orthorhombic Hg8SSeTe6 in Pmm2, no. 25
functional: Stillinger-Weber (force field)
arithmetic mean of the Voigt and Reuss shear moduli: 14.95 GPa
VRH Young's modulus: 40.38 GPa
max. Γ phonon freq. (computed cell): 320.6 cm-1
ν_VRH: 0.351
polycrystalline longitudinal elastic wave velocity vl: 2.831 km/s
polycrystalline transverse sound velocity: 1.357 km/s

AlGa5Se6, sheet
functional: vdW-DF-cx
remark: doubtful
E_vac − E_CBM: 3.7 eV

B3 aluminum arsenide, (1 1 0) surface, film thickness 10.1 Å
functional: PW91
E_vac − E_CBM: 4.5 eV
expt.: AlAs (F-43m): electron affinity 3.56 eV

monoclinic NbW3S4Se4 in Cm, no. 8
functional: rev-vdW-DF2
near-Fermi-level density of states (DOS, window half-width ≈ 0.4 eV): 0.366 states/eV per atom

vacancy-ordered double perovskite cesium hexachlorostannate
functional: PBE
cell length a: 10.76 Å
expt.: a = 10.37 Å (K2PtCl6 type (J1_1))

trigonal Cu2Al3 in P-3m1, no. 164, (0001) surface, film thickness 10.0 Å
functional: PBEsol
surface energy γ: 1.4 J/m2

trigonal Mg2SnS3 in P-3m1, no. 164, (10-10) surface, film thickness 6.6 Å
functional: r2SCAN+D3(BJ)
surface energy γ: 0.7 J/m2

monoclinic NbSeSBr2 in C2/m, no. 12, atomically thin sheet, 1 monolayer
functional: r2SCAN
E_vac − E_CBM: 4.3 eV